Computed values

With HSE06 on r2SCAN+rVV10 geometries, we obtain for Cr-doped monoclinic Hf$_{0.5}$Zr$_{0.5}$O$_2$ (P21/c) with Cr on 12.5% of cation sites and charge-compensating vacancies on 3.12% of O sites (no applied stress, one SQS realization with cell contents Hf$_{14}$Zr$_{14}$Cr$_4$O$_{62}$) (remark: not checked against measurements) a HOMO offset relative to the polar orthorhombic Pca2_1 phase, with levels aligned at the anions of 0.15 eV and a conduction-band offset relative to the polar Pca21 phase (anion-aligned) of 0.09 eV.
Calculations on monoclinic (P21/c) ZrO$_2$ where La occupies 3.12% of the cation sites and Cl occupies 1.56% of the anion sites (no applied stress, one SQS realization with cell contents Zr$_{31}$LaO$_{63}$Cl) with HSE06 on r2SCAN+rVV10 geometries (remark: not checked against measurements) yield a HOMO offset relative to the polar orthorhombic Pca2_1 phase, with levels aligned at the anions of -0.08 eV and a conduction-band offset relative to the polar Pca21 phase (anion-aligned) of -0.15 eV.
With HSE06 on r2SCAN+rVV10 geometries, we obtain for antipolar orthorhombic (Pbca) HfO2 with S on 1.56% of the anion sites (supercell of Hf$_{32}$O$_{63}$S, σ$_{ij}$ = 0 for all components) (remark: not checked against measurements) a HOMO offset relative to the polar orthorhombic Pca2_1 phase, with levels aligned at the anions of -0.06 eV and a conduction-band offset relative to the polar Pca21 phase (anion-aligned) of -0.19 eV.
Calculations on the nonpolar Pbcn phase of Hf$_{0.5}$Zr$_{0.5}$O$_2$ with 6.25% cation-site La and 3.12% anion-site Cl substitution (no applied stress, one SQS realization with cell contents Hf$_{15}$Zr$_{15}$La$_2$O$_{62}$Cl$_2$) with HSE06 on r2SCAN+rVV10 geometries (remark: not checked against measurements) yield a HOMO offset relative to the polar orthorhombic Pca2_1 phase, with levels aligned at the anions of -0.23 eV and a conduction-band offset relative to the polar Pca21 phase (anion-aligned) of 0.15 eV.
With HSE06 on r2SCAN+rVV10 geometries, we obtain for monoclinic (P21/c) Hf0.5Zr0.5O2 with Mg on 3.12% of the cation sites and W on 3.12% of the cation sites (stress-free, one quasi-random Hf15Zr15MgWO64 cell) (remark: not checked against measurements) a HOMO offset relative to the polar orthorhombic Pca2_1 phase, with levels aligned at the anions of 0.00 eV and a conduction-band offset relative to the polar Pca21 phase (anion-aligned) of -0.13 eV.
With HSE06 on r2SCAN+rVV10 geometries, we obtain for tetragonal (P42/nmc) Hf$_{0.5}$Zr$_{0.5}$O$_2$ with N on 3.12% and F on 3.12% of the anion sites (no applied stress, one SQS realization with cell contents Hf$_{16}$Zr$_{16}$O$_{60}$N$_2$F$_2$) (remark: not checked against measurements; the tetragonal cell is distorted, and is tetragonal only on average) a HOMO offset relative to the polar orthorhombic Pca2_1 phase, with levels aligned at the anions of 0.08 eV and a conduction-band offset relative to the polar Pca21 phase (anion-aligned) of 0.14 eV.
Calculations on antipolar orthorhombic (Pbca) ZrO2 with Y on 12.5% of the cation sites and W on 6.25% of the cation sites (stress-free, one quasi-random Zr26Y4W2O64 cell) with HSE06 on r2SCAN+rVV10 geometries (remark: not checked against measurements) yield a HOMO offset relative to the polar orthorhombic Pca2_1 phase, with levels aligned at the anions of -0.10 eV and a conduction-band offset relative to the polar Pca21 phase (anion-aligned) of -0.07 eV.
With HSE06 on r2SCAN+rVV10 geometries, we obtain for (Ca, W) co-doped monoclinic HfO$_2$ (P21/c) with 3.12% Ca and 3.12% W on the cation sites (no applied stress, one SQS realization with cell contents Hf$_{30}$CaWO$_{64}$) (remark: not checked against measurements) a HOMO offset relative to the polar orthorhombic Pca2_1 phase, with levels aligned at the anions of 0.00 eV and a conduction-band offset relative to the polar Pca21 phase (anion-aligned) of -0.13 eV.
Calculations on monoclinic (P21/c) ZrO$_2$ where Al occupies 6.25% of the cation sites and Cl occupies 3.12% of the anion sites (no applied stress, one SQS realization with cell contents Zr$_{30}$Al$_2$O$_{62}$Cl$_2$) with HSE06 on r2SCAN+rVV10 geometries (remark: not checked against measurements) yield a HOMO offset relative to the polar orthorhombic Pca2_1 phase, with levels aligned at the anions of -0.08 eV and a conduction-band offset relative to the polar Pca21 phase (anion-aligned) of -0.13 eV.
With HSE06 on r2SCAN+rVV10 geometries, we obtain for monoclinic (P21/c) Hf$_{0.5}$Zr$_{0.5}$O$_2$ where Sc occupies 3.12% of the cation sites and H occupies 1.56% of the anion sites (no applied stress, one SQS realization with cell contents Zr$_{16}$Hf$_{15}$ScO$_{63}$H) (remark: not checked against measurements) a HOMO offset relative to the polar orthorhombic Pca2_1 phase, with levels aligned at the anions of -0.01 eV and a conduction-band offset relative to the polar Pca21 phase (anion-aligned) of -0.24 eV.
Calculations on antipolar orthorhombic (Pbca) ZrO$_2$ co-doped with 3.12 cat.% Ba and 6.25 cat.% Ta (no applied stress, one SQS realization with cell contents Zr$_{29}$Ta$_2$BaO$_{64}$) with HSE06 on r2SCAN+rVV10 geometries (remark: not checked against measurements) yield a HOMO offset relative to the polar orthorhombic Pca2_1 phase, with levels aligned at the anions of 0.08 eV and a conduction-band offset relative to the polar Pca21 phase (anion-aligned) of -0.11 eV.
Calculations on monoclinic (P21/c) ZrO$_2$ where La occupies 6.25% of the cation sites and Cl occupies 3.12% of the anion sites (no applied stress, one SQS realization with cell contents Zr$_{30}$La$_2$O$_{62}$Cl$_2$) with HSE06 on r2SCAN+rVV10 geometries (remark: not checked against measurements) yield a HOMO offset relative to the polar orthorhombic Pca2_1 phase, with levels aligned at the anions of -0.01 eV and a conduction-band offset relative to the polar Pca21 phase (anion-aligned) of -0.14 eV.
Calculations on tetragonal (P42/nmc) ZrO2 with Sc on 3.12% of the cation sites and V on 3.12% of the cation sites (stress-free, one quasi-random Zr30ScVO64 cell) with HSE06 on r2SCAN+rVV10 geometries (remark: not checked against measurements) yield a HOMO offset relative to the polar orthorhombic Pca2_1 phase, with levels aligned at the anions of -0.21 eV and a conduction-band offset relative to the polar Pca21 phase (anion-aligned) of 0.68 eV.